Computed values

* bare ruthenium(0001), reaction Ru(tmm)(CO)3 → C7H5O3Ru* + H* (by C-H scission; Ru(tmm)(CO)3 = tricarbonyl(trimethylenemethane)ruthenium) at a full inhibitor layer of trimethylamine (bound by NMe3 → C3H8N* + ½ H2; 3.2 per nm²), less one molecule per cell,, surface cell area 1.57 nm², p = 10 Pa: transition-state theory on optB88-vdW//r2SCAN+rVV10 (remark: not checked against measurements; from a constrained structure, not a true saddle; other bonds change too; the rate leaves out the wait in a deeper state, so may be far too fast; the top may be a constrained point on the way into the layer; with estimated vibrations) Arrhenius activation energy of the reaction from the adsorbed state (250 °C) 0.27 eV, log10 of the rate constant of the reaction from the adsorbed state in s⁻¹ (250 °C) 10.3, log10 of the reverse rate constant in s⁻¹ (250 °C) -10.7, log10 of the reaction probability per collision (250 °C) -0.2
* bare molybdenum(110), reaction Mo(NtBu)2(NMe2)2 → Mo(NtBu)2(NMe2)* + NMe2* (Mo(NtBu)2(NMe2)2 = bis(tert-butylimido)bis(dimethylamido)molybdenum) at a full inhibitor layer of butanal (bound by butanal → C4H7O* + ½ H2; 5.9 per nm²), less one molecule per cell,, surface cell area 1.54 nm², p = 10 Pa: transition-state theory on optB88-vdW//r2SCAN+rVV10 (remark: not checked against measurements; a structure isn't fully relaxed; from a constrained structure, not a true saddle; with estimated vibrations) Arrhenius activation energy of the reaction from the adsorbed state (250 °C) 4.95 eV, log10 of the rate constant of the reaction from the adsorbed state in s⁻¹ (250 °C) -39.2, log10 of the reaction probability per collision (250 °C) -50.2
* bare copper(111), reaction [C4H9S]* + HfCl4 → Cl* + [C4H9S]HfCl3 at a full inhibitor layer of butanethiol (bound by BuSH → C4H9S* + ½ H2; 6.1 per nm²), less one molecule per cell,, surface cell area 1.48 nm², p = 10 Pa: transition-state theory on optB88-vdW//r2SCAN+rVV10 (remark: not checked against measurements; from a constrained structure, not a true saddle; the products lie above the transition state; the top may be a constrained point on the way into the layer; with estimated vibrations) Arrhenius activation energy of the reaction from the adsorbed state (250 °C) 1.05 eV, log10 of the rate constant of the reaction from the adsorbed state in s⁻¹ (250 °C) 2.0, log10 of the reaction probability per collision (250 °C) -8.9
* clean (100) surface of TiN, reaction [C6H13S]* + MoO2Cl2 → Cl* + [C6H13S]MoO2Cl at a full inhibitor layer of hexanethiol (bound by HexSH → C6H13S* + ½ H2; 5.6 per nm²), less one molecule per cell,, surface cell area 1.78 nm², p = 10 Pa: transition-state theory on optB88-vdW//r2SCAN+rVV10 (remark: not checked against measurements; a lower path may exist; from a constrained structure, not a true saddle; its electronic state is in doubt; the top may be a constrained point on the way into the layer; with estimated vibrations) Arrhenius activation energy of the reaction from the adsorbed state (400 °C) 2.76 eV, log10 of the rate constant of the reaction from the adsorbed state in s⁻¹ (400 °C) -5.8, log10 of the reverse rate constant in s⁻¹ (400 °C) 9.7, log10 of the reaction probability per collision (400 °C) -3.2